formula; symmetry; system; theory; remark; result
2H-NiBaO3; -; biaxial ε∥ = -1.5%, (10-10) plane; GGA-PBEsol; -; "E_strained − E_unstrained 4.123 meV atom⁻¹; mean biaxial stress (tension positive) -3.504 GPa"
Pb5Se4Te; #166; biaxial ε∥ = +2%, (0001) plane; HISS+SOC; -; "E_strained − E_unstrained 5.392 meV atom⁻¹; mean biaxial stress (tension positive) 1.443 GPa"
Fe5Hf; #216; +3.6% strain along [110], no Poisson relaxation; PET-OMat-S (machine-learned potential); -; "E_strained − E_unstrained 12.65 meV atom⁻¹; uniaxial stress (+ tensile, − compressive) 8.549 GPa"
Hf4PtPd; P4/mmm; +2.4% uniaxial strain along [001]; r²SCAN; doubtful; E_strained − E_unstrained 2.881 meV atom⁻¹
AlBN2; #156; biaxial ε∥ = +1%, (0001) plane; PET-MAD-S 1.6 (machine-learned potential); -; "E_strained − E_unstrained 2.922 meV atom⁻¹; mean biaxial stress (tension positive) 5.580 GPa"
CaF2-type CoSi2; -; biaxial ε∥ = +2%, (001) plane; PET-OMAD-S (machine-learned potential); -; "E_strained − E_unstrained 8.715 meV atom⁻¹; mean biaxial stress (tension positive) 5.344 GPa"
TiZr2HfO8; #121; ε_biax = +2% in the (001) plane, all other strains zero; GGA-PBEsol; -; "E_strained − E_unstrained 14.80 meV atom⁻¹; mean biaxial stress (tension positive) 10.48 GPa"
Li2TlPO4; I-42m; -1% uniaxial strain along [100]; GGA-PBEsol; -; "E_strained − E_unstrained 0.231 meV atom⁻¹; uniaxial stress (+ tensile, − compressive) -0.501 GPa"